First-principles data

bare α-quartz SiO2(0001), closed by siloxane bridges, reaction NH3 → NH2* + H* (dissociative adsorption), 1.44 nm² cell / RPBE//r²SCAN+rVV10 (remark: r2SCAN+rVV10 missed its lab check on barriers; another bond may react more easily; may be largely strain; the saddle may be that of another motion) / activation barrier (largest rise from a minimum to a saddle) 2.67 eV / transition-state energy (relative to the separated reactants) 2.92 eV / reverse barrier (largest rise from a minimum to a saddle) 0.35 eV / overall barrier (largest rise from any state to a later one) 2.92 eV
θ-TaN(0001)-Ta termination, clean, etch step CH3Cl(g) → CH3 (on 3 Ta) + Cl (on 3 Ta) (CH3Cl breaking its C-Cl bond), 0.89 nm² surface cell / r²SCAN+rVV10 (remark: not checked against measurements; its electronic state is in doubt; the surface is metastable, as it has a lower form) / activation barrier (from the adsorbed state) 0.03 eV / transition-state energy (relative to the separated reactants) -1.10 eV
fluorinated wurtzite ZnO(10-10), with 11.9 F per nm², ligand transfer F* + HfCl4 → Cl* + HfFCl3, which hands Cl to a top Zn atom (originally bonded to 4 F and 1 O), 1.34 nm² cell / r²SCAN+rVV10 (remark: this method missed its lab check on barriers; a higher saddle may lie on the way; the saddle may be that of another motion; the surface is metastable, as it has a lower form) / activation barrier (from the adsorbed state) 0.43 eV / transition-state energy (relative to the separated reactants) -1.64 eV / reverse barrier (from the adsorbed products) 0.69 eV
(100)-oriented β-ZrF4 surface, ligand transfer F* + SiCl4 → Cl* + SiFCl3, which hands Cl to a top Zr atom (originally bonded to 6 F; already with 2 Cl in place of as many F), 1.54 nm² surface cell / HSE06-D3(BJ)//r²SCAN+rVV10 (remark: r2SCAN+rVV10 missed its lab check on barriers) / activation barrier (from the adsorbed state) 1.68 eV / transition-state energy (relative to the separated reactants) 1.06 eV / reverse barrier (from the adsorbed products) 0.84 eV
Cl-passivated Ge(001)-(2×1), reaction Si2H6(g) + Cl* → SiH3* + SiH3Cl(g) (exchange with a surface group; the two bonds swap partners) at a surface Sn atom next to Ge, 2.56 nm² surface cell / rev-vdW-DF2//r²SCAN+rVV10 (remark: not checked against measurements) / activation barrier (from the adsorbed state) 1.80 eV / transition-state energy (relative to the separated reactants) 1.52 eV / reverse barrier (from the adsorbed products) 2.21 eV / overall barrier (largest rise from any state to a later one, desorption included) 1.80 eV
adsorbate-free GaSb(110), etch step *Ga + *SbH2 + HF(g) → *Ga-F + SbH3(g) (HF turning SbH2 into SbH3; once the site has reacted with 2 HF), 1.58 nm² surface cell / RPBE//r²SCAN+rVV10 (remark: not checked against measurements; a higher saddle may lie on the way; the reference surface relaxed to a lower form) / activation barrier (from the adsorbed state) 1.03 eV / transition-state energy (relative to the separated reactants) 0.79 eV / reverse barrier (from the adsorbed products) 0.16 eV
hydroxylated bixbyite Y2O3(111), with 3.1 bridging OH per nm², etch step *Y + *OH + HF(g) + HF(g) → *Y-F + HF(g) + H2O(g) (HF turning OH into H2O, with a second HF as the proton's relay), 1.94 nm² surface cell / HSE06-D3(BJ)//r²SCAN+rVV10 (remark: not checked against measurements; a barrierless path may exist; a higher saddle may lie on the way; the saddle covers only a later part of the step; the saddle may be that of another motion) / activation barrier (from the start of the path) 0.13 eV / transition-state energy (relative to the separated reactants) -2.41 eV / overall barrier (largest rise from any state to a later one, desorption included) 1.94 eV
otherwise clean Si(001)-2×1, strained by +3.0% in its plane, reaction SiH2Cl* → SiH2* + Cl* (decomposition of an adsorbed fragment; the group's Cl moves to a surface Si atom that is three or more bonds from its site, and its Si atom bonds to a surface Si atom that is two bonds from its site) at the two atoms of one dimer (Si-SiH2Cl and Si-Cl), 2.51 nm² cell / r²SCAN+rVV10 (remark: this method missed its lab check on barriers; a bare dimer is flat rather than buckled in some state; on this stretched face a flat dimer may be lower; the path was followed in a higher electronic state; the reference surface relaxed to a lower form) / activation barrier 0.79 eV
otherwise adsorbate-free Si(001)-(2×1) capped by one monolayer of Ge, reaction SiHCl* → SiCl* + H* (decomposition of an adsorbed fragment; the group's H moves to a surface Ge atom that is bonded to its site) bridging neighbouring atoms of two dimers in one row (Ge and Ge), 2.36 nm² surface cell / r²SCAN+rVV10 (remark: this method missed its lab check on barriers; the reference surface relaxed to a lower form) / activation barrier 0.99 eV
adsorbate-free GaAs(110), etch step (*As)2(*AsH)GaBr → the surface without it + GaBr(g) (GaBr leaving; once the site has reacted with 1 HBr), 1.35 nm² surface cell / HSE06-D3(BJ)//r²SCAN+rVV10 (remark: not checked against measurements; a spin crossing wasn't calculated; a structure isn't fully relaxed; it's only for a move to another site; its electronic state is in doubt; the saddle may be that of another motion) / activation barrier 2.85 eV / reverse barrier (from the adsorbed products) 1.01 eV
amorphous HfO2 with 6.7 × 10¹⁴ OH groups/cm², reaction O-ZrCl3* + H2O → O-ZrCl2(OH)* + HCl (co-reactant's ligand exchange; following O-H* + ZrCl4 → O-ZrCl3* + HCl; the grafted Zr is bonded to one O and one OH of the surface), 1.19 nm² supercell / HSE06-D3(BJ)//r²SCAN+rVV10 (remark: r2SCAN+rVV10 missed its lab check on barriers; a higher saddle may lie on the way; one patch of a glass that a learned potential made; the barrier may be largely the molecule's release from another site; the saddle may be that of another motion) / activation barrier (from the adsorbed state) 1.13 eV / transition-state energy (relative to the separated reactants) 0.16 eV / reverse barrier (from the adsorbed products) 0.15 eV / overall barrier (largest rise from any state to a later one, desorption included) 1.42 eV
(100) surface of HfF4, ligand transfer F* + BF2Cl → Cl* + BF3, which hands Cl to a top Hf atom (originally bonded to 6 F), 1.52 nm² surface cell / rev-vdW-DF2//r²SCAN+rVV10 (remark: r2SCAN+rVV10 missed its lab check on barriers) / activation barrier (from the adsorbed state) 0.01 eV / transition-state energy (relative to the separated reactants) -0.44 eV / reverse barrier (from the adsorbed products) -0.02 eV
amorphous LaAlO3, reaction Al-O + H2S → Al-SH + H-O of one molecule with one Al-O bond, at one 1.73 Å bond picked for a low transition state, with the attacked Al bonded to 4 O, and the leaving O to 2 Al and 1 La at angles of 114° and 138° to the bond / r²SCAN on r²SCAN+rVV10 geometries (remark: barely checked against measurements; a learned potential made the glass; other bonds change too; probably about 0.2 eV too low, to judge by coupled cluster on molecules; the search is unsure in glasses with a metal; the attacked bond doesn't fully break) / activation barrier (from the molecule's lowest state beside the bond) 0.05 eV
unmodified β-Ga2O3(010) surface, ligand transfer O* + TiF4 → O-TiF3* + F*, which hands F to a top Ga atom (originally bonded to 3 O), 1.37 nm² surface cell / HSE06-D3(BJ)//r²SCAN+rVV10 (remark: not checked against measurements; a higher saddle may lie on the way; the saddle may be that of another motion; the surface is metastable, as it has a lower form) / activation barrier (from the adsorbed state) 0.00 eV / transition-state energy (relative to the separated reactants) -2.99 eV / reverse barrier 0.11 eV
otherwise clean Ge(001)-(2×1) surface, reaction NH2* → NH* + H* (decomposition of an adsorbed fragment; the group's H moves to a surface Ge atom that is two bonds from its site, and its N atom bonds to a surface Ge atom that is bonded to its site) at neighbouring atoms of two dimers in one row (Ge-NH2 and Ge-H), 2.56 nm² surface cell / rev-vdW-DF2//r²SCAN+rVV10 (remark: r2SCAN+rVV10 missed its lab check on barriers; a spin crossing wasn't calculated; a state with two lone dangling bonds may have a lower, spin-polarized form; may be too high, as neighbouring dimers tilt alike at a saddle) / activation barrier 1.82 eV
4H-SiC(000-1):H (1 H per top C), etch step (*Si)3CH + H(g) → (*Si)2CH2 + *Si• (H• breaking the C-Si back bond, from the C side), 0.98 nm² surface cell / r²SCAN+rVV10 (remark: this method missed its lab check on barriers; a lower path may exist; on the hexagonally stacked one of this polytype's two terraces; semilocal DFT tends to lower or remove radicals' barriers) / activation barrier (from the adsorbed state) 1.11 eV / transition-state energy (relative to the separated reactants) 1.03 eV / reverse barrier 0.65 eV / overall barrier (largest rise from any state to a later one) 1.11 eV
α-AlF3(01-12) at the hexacoordinated surface site, ligand transfer F* + Sn(acac)2 → acac* + SnF(acac), which hands acac to a top Al atom (originally bonded to 6 F), 1.92 nm² surface cell / RPBE//r²SCAN+rVV10 (remark: r2SCAN+rVV10 missed its lab check on barriers; a lower path may exist; the saddle may be that of another motion) / activation barrier (from an intermediate) 1.19 eV / transition-state energy (relative to the separated reactants) 0.46 eV / reverse barrier (from the adsorbed products) 2.08 eV
pristine Pt(111) surface, reaction C5H5* + H* → CpH (ligand's removal by adsorbed hydrogen; following CpH → C5H5* + H*), 1.07 nm² surface cell / r²SCAN+rVV10 (remark: not checked against measurements; its electronic state is in doubt) / activation barrier 0.96 eV / reverse barrier (from the adsorbed products) 0.79 eV / overall barrier (largest rise from any state to a later one, desorption included) 2.82 eV
F-covered GaN(0001) having three F atoms for each four uppermost Ga, etch step *GaF2 + HF(g) → *GaF2-F + H (on 1 N) (HF splitting its H-F bond), 1.05 nm² surface cell / RPBE//r²SCAN+rVV10 (remark: not checked against measurements; the polar slab has an unscreened field) / activation barrier (from the adsorbed state) 1.50 eV / transition-state energy (relative to the separated reactants) 0.97 eV
amorphous Si3N4 with NH2 and NH surface densities of 4.3 and 4.3 nm⁻², etch step (*N)2SiF2 + HF(g) → (*N)SiF3 + *NH (HF breaking the Si-N back bond; once the site has reacted with 1 HF), 1.16 nm² slab cell, reaction at the Si with starting bonds of 1.59 and 1.60 Å to F and 1.72 and 1.73 Å to N, of which the 1.72 Å one is cleaved / RPBE//r²SCAN+rVV10 (remark: r2SCAN+rVV10 missed its lab check on barriers; its edge-sharing tetrahedra may be unusually reactive; one patch of a glass that a learned potential made; one site of one small amorphous model; the surface is metastable, as it has a lower form) / activation barrier (from the adsorbed state) 1.36 eV / transition-state energy (relative to the separated reactants) 0.95 eV / reverse barrier 1.60 eV
glassy ZnSnO3, reaction Zn-O + NH3 → Zn-NH2 + H-O of one molecule with one Zn-O bond, single typical site, bond length 1.91 Å, target Zn coordination: 4 O, leaving O coordination: 2 Zn and 1 Sn, angles to the bond at O: 103°, 117° / PBE0-D3(BJ) on r²SCAN+rVV10 geometries (remark: barely checked against measurements; a learned potential made the glass; other bonds change too; probably about 0.2 eV too low, to judge by coupled cluster on molecules; the search is unsure in glasses with a metal; next to no barrier is left with zero-point energy) / activation barrier (from the molecule's lowest state beside the bond) 0.09 eV
bare GaP(110), etch step *GaF2 + F2(g) → *GaF2-F + F (on 1 P), where F is shared with Ga (F2 splitting its F-F bond; once the site has reacted with 2 F2), 1.25 nm² cell / HSE06-D3(BJ)//r²SCAN+rVV10 (remark: not checked against measurements; a barrierless path may exist; a higher saddle may lie on the way; a lower path may exist; a surface atom is also pulled from its site; the molecule first splits at other atoms; the saddle covers only a later part of the step) / activation barrier (from the start of the path) 0.60 eV / transition-state energy (relative to the separated reactants) -5.84 eV
otherwise clean GaAs(110), reaction CH3* + H* → CH4(g) (recombinative desorption) at two bonded surface atoms (Ga-CH3 and N-H), 1.35 nm² cell / ωB97M-V//r²SCAN+rVV10 (remark: r2SCAN+rVV10 missed its lab check on barriers) / activation barrier 2.26 eV / reverse barrier (from the adsorbed products) 1.48 eV
GaF3(01-12) at its sixfold site, ligand transfer F* + SiCl2(CH3)2 → Cl* + SiFCl(CH3)2, which hands Cl to a top Ga atom (originally bonded to 6 F), 2.01 nm² cell / r²SCAN+rVV10 (remark: this method missed its lab check on barriers; a barrierless path may exist; a lower path may exist; the barrier may be largely the molecule's release from another site; the saddle may be that of another motion) / activation barrier (from the adsorbed state) 0.91 eV / transition-state energy (relative to the separated reactants) -0.20 eV / reverse barrier (from the adsorbed products) 1.75 eV / overall barrier (largest rise from any state to a later one, desorption included) 1.27 eV